optPBE-vdW run on Pd8CdGa3 in P1 (remark: doubtful: it includes the strain energy of another functional's geometry) finished: ΔH_mix relative to Pd2Cd (C2/m) and Pd2Ga (C2/m) = -0.258 meV per atom